crystal	space group	method	ΔEf [eV per atom]
VNiRh	Imm2, #44	DFT-r2SCAN	-0.28